Computed values

non-crystalline InGaZnO<sub>4</sub> formed by cooling at 270 kelvin per picosecond, Zn atom (bonded to 4 O; 2.55 Å from the defect) at an O vacancy holding two H (charge +2; as one H on metal and a hydroxyl; the missing O was bonded to 2 In, 1 Ga and 1 Zn; nearest metals Ga at 1.7 Å, Zn at 2.2 Å, In at 2.3 Å, In at 2.3 Å and In at 3.7 Å) by HSE06 on r2SCAN geometries (remark: such values missed their lab check; a learned potential made the glass) → C_Q(⁶⁷Zn) -38.3 MHz